DFT results

PBE+D3(BJ) gives a nanosheet of WSSe (P-3m1) (3 layers) an orientationally averaged effective hole mass (harmonic average) of 0.681 m_e.
vdW-DF gives Li3Ag2F5 (Immm) (remark: doubtful) an orientationally averaged effective hole mass (harmonic average) of 5.518 m_e.
PBE+rVV10L predicts that zinc metasilicate (C2/m) (remark: doubtful) has an orientationally averaged effective hole mass (harmonic average) of 1.529 m_e.
SCAN gives Zn3CdO4 (P-43m) an orientationally averaged effective hole mass (harmonic average) of 0.371 m_e.
r2SCAN+rVV10 predicts that Li8SeS3O16 (P1) (remark: doubtful) has an orientationally averaged effective hole mass (harmonic average) of 8.386 m_e.
r2SCAN+D3(BJ) gives a nanosheet of o-silicon diphosphide (Pbam) (1 layer) an orientationally averaged effective hole mass (harmonic average) of 1.765 m_e.
DFT-PBE predicts that ordered CdSe₀.₁S₀.₁Te₀.₈ (Cm) has an orientationally averaged effective hole mass (harmonic average) of 0.125 m_e and a formation energy referenced to the R3m phases of Cd<sub>5</sub>SeTe<sub>4</sub> and Cd<sub>5</sub>STe<sub>4</sub> of -0.373 meV/atom.
rev-vdW-DF2 predicts that a nanosheet of WMoO<sub>6</sub> (Pmn2<sub>1</sub>) (1 layer) has an orientationally averaged effective hole mass (harmonic average) of 1.207 m_e.
DFT-PBEsol gives Y<sub>3</sub>GaSc<sub>6</sub>N<sub>10</sub> (Pm) (remark: doubtful: the gap is so narrow that the bands may be inverted) an orientationally averaged effective hole mass (harmonic average) of 0.369 m_e.
PBE+D3(BJ) gives PbTiCl<sub>3</sub>I<sub>3</sub> (P3) an orientationally averaged effective hole mass (harmonic average) of 1.556 m_e.
r2SCAN+D3(BJ) gives 3R-indium(II) selenide an orientationally averaged effective hole mass (harmonic average) of 0.221 m_e. In experiments on InSe (R3m), the hole mass is 0.17 m_e (γ, along c, photoluminescence).
AM05 gives ZnCdSn<sub>2</sub>O<sub>6</sub> (R3) an orientationally averaged effective hole mass (harmonic average) of 2.429 m_e, a Voigt–Reuss–Hill shear modulus of 44.86 GPa, a polycrystalline Young's modulus (Hill) of 121.5 GPa, a max. Γ phonon freq. (computed cell) of 594.0 cm-1, a formation energy referenced to the R-3 phases of CdSnO<sub>3</sub> and ZnSnO<sub>3</sub> of 8.257 meV/atom and a ν<sub>H</sub> of 0.354.